We ran HSE06 hybrid DFT on Se-substituted polar orthorhombic Hf₀.₅Zr₀.₅O₂ (Pca2_1) with Se on 1.56% of the anion sites (stress-free, Hf₁₆Zr₁₆O₆₃Se SQS supercell, one configuration) (remark: not checked against measurements) and found that its orientationally averaged ε_∞ is 4.67.
When P42/nmc tetragonal HfO₂, Sc on 12.5% of cation sites, compensating O vacancies on 3.12% of O sites (epitaxially strained to the (001) plane of the polar phase at 0% biaxial strain, in its own lowest-energy orientation, single Hf₂₈Sc₄O₆₂ SQS) is calculated with DFT-LDA (remark: not checked against measurements; the tetragonal cell is distorted, and is tetragonal only on average), the orientationally averaged ε_∞ is 5.08.
When P42/nmc tetragonal Hf₀.₇₅Zr₀.₂₅O₂, Ba on 6.25% of cation sites, compensating O vacancies on 3.12% of O sites (stress-free, Hf₂₃Zr₇Ba₂O₆₂ SQS supercell, one configuration) is calculated with DFT-LDA (remark: not checked against measurements; the tetragonal cell is distorted, and is tetragonal only on average), the orientationally averaged ε_∞ is 5.17.
We ran r2SCAN meta-GGA on polar orthorhombic (Pca21) Hf₀.₇₅Zr₀.₂₅O₂ with Al on 6.25% of the cation sites and compensating vacancies on 1.56% of the O sites (stress-free, Hf₂₃Zr₇Al₂O₆₃ SQS supercell, one configuration) (remark: not checked against measurements) and found that its orientationally averaged ε_∞ is 4.68.